Calculations on MnFe2Al4 in R-3m, rhombohedral with PBEsol (remark: not the ground state) yield an enthalpy of formation of -0.3 eV/atom.
With r²SCAN-L, we obtain for Hf2Ga3 in P-1 an enthalpy of formation of -0.3 eV/atom.
With HSE06, we obtain for Al4Bi2SeS in I-4m2, tetragonal an enthalpy of formation of -0.2 eV/atom.
With r2SCAN, we obtain for In2Ge5 in R-3m an enthalpy of formation of 0.4 eV/atom.
With r2SCAN, we obtain for Cs3Ag2I in P4/mmm, tetragonal an enthalpy of formation of -0.6 eV/atom.
With PBEsol, we obtain for Hg2Zn2S3Se in R3m, rhombohedral an enthalpy of formation of -0.4 eV/atom.
Calculations on LaPd3B in Pm-3m, cubic with RPA@r²SCAN (remark: doubtful: it includes the strain energy of another functional's geometry) yield an enthalpy of formation of -0.5 eV/atom.
Calculations on Sc6Zn5Si in Cmmm, orthorhombic with LDA yield an enthalpy of formation of -0.5 eV/atom.